Simulation summary

At the transition-state theory on optB88-vdW//r2SCAN+rVV10 (no better than guessing on published processes) level, the initial uptake of RuO4 with no inhibitor on bare CoSi2(111), ending in a Si-Co-Si trilayer versus amorphous SiO2 with 4.1 OH per nm² (precursor at 10 Pa) (remark: r2SCAN+rVV10 missed its lab check on sticking probabilities; first steps on ideal surfaces, not a film's selectivity; one patch of a glass that a learned potential made; the limits are for a further step that takes 1 s or no time; the slab has a lower form; this approach missed its lab check on selectivity; uptake on CoSi2(111) may be too high) shows a lower limit of log10 of the uptake rate on CoSi₂(111) over that on SiO₂ at 150 °C of 10.1, a lower limit of log10 of the uptake rate on CoSi₂(111) over that on SiO₂ at 250 °C of 9.0, a lower limit of log10 of the uptake rate on CoSi₂(111) over that on SiO₂ at 350 °C of 8.2, an upper-bound log10 uptake-rate ratio CoSi₂(111)/SiO₂ at 150 °C of 22.2, an upper-bound log10 uptake-rate ratio CoSi₂(111)/SiO₂ at 250 °C of 21.1 and an upper-bound log10 uptake-rate ratio CoSi₂(111)/SiO₂ at 350 °C of 20.3.